First-principles data

Compound, Space group, Theory, Result
rhombohedral NiSiO3, R-3, r2SCAN+U, density 5.12 g/cm³; energy above competing phases 90 meV/atom
GeP3, R-3m, r2SCAN+D4, density 3.87 g/cm³; energy above competing phases 22 meV/atom; states at Fermi level 0.20 per eV per atom
monoclinic BaSnW2O8, P2_1, r2SCAN+rVV10, density 6.55 g/cm³; energy above competing phases 40 meV/atom; cohesive energy 6.22 eV/atom
cubic Cs4HgGa12Sb6P4, I-43m, HSE06 hybrid DFT, density 5.82 g/cm³; energy above competing phases 41 meV/atom